Computed values

compound; system; theory; change in potential energy ΔU at t = 113.8 fs [eV]
Si(111), with one OH on each top Si atom; recoil ejection of Si(OH) from the surface, kick along the outward normal to the group Si(OH) as a whole, which has 3 Si-Si bonds to the surface and whose Si lies 2.15 Å below the highest atom, 1.15 nm² cell at 0 K, one trajectory after a recoil of 7.871 eV; r2SCAN molecular dynamics; 6.68